Task: estimate the r2SCANh result for N24 Pb1 Ta8 Zn15 (space group P1).
Answer: calculated band gap with spin-orbit coupling 2.27 eV, density 7.97 g/cm³ and energy above competing phases 53 meV/atom

Q: What does r2SCAN give for Ge1 Pd1 Sb1 (space group P2_1/c)?
A: The net moment is 0.00 μB/atom.

Q: What does DD-r2SCANH with spin-orbit coupling give for As2O3 (diarsenic trioxide) (space group P2_1)?
A: The excess of the least direct gap over the band gap by DD-r2SCANH is 0.12 eV.

Task: estimate the r2SCAN result for Er1 In1 Ir1 (space group P-62m).
Answer: density 12.65 g/cm³, energy above competing phases 7 meV/atom and states at Fermi level 0.58 per eV per atom

Task: estimate the r2SCAN result for Co2 Ga3 Sr1 (space group Cmcm).
Answer: density 6.69 g/cm³, energy above competing phases 31 meV/atom, cohesive energy 3.63 eV/atom and states at Fermi level 0.52 per eV per atom

Q: What does r2SCAN give for Tm2S3 (thulium sesquisulfide) (space group P2_1/m)?
A: The shear modulus is 36 GPa and the Young's modulus is 95 GPa.

Q: What does the study of a defect in DD-RSH-CAM (with r2SCAN+rVV10's lattice and size correction) give for S replacing Al (SAl) in beta-aluminium telluride?
A: The defect's donor level by DD-RSH-CAM, below the conduction-band bottom is 2.18 eV, the defect's acceptor level by DD-RSH-CAM, above the valence-band top is 1.00 eV and the defect's deepest level by DD-RSH-CAM, from the nearer band edge is 1.23 eV.

Q: What does r2SCAN give for In2 Nb5 (space group I4/mmm)?
A: The net moment is 0.00 μB/atom.